First-principles data

When C₁₂H₁₂S₄ in P2₁/c (3 GPa) is calculated with rVV10, the lowest ω_opt(Γ) (< 0 if imaginary) is 26.63 cm-1.

When ZrHf₄SSe₉ in Cm is calculated with rev-vdW-DF2 (remark: doubtful), the conduction-band effective mass is 0.45 m₀.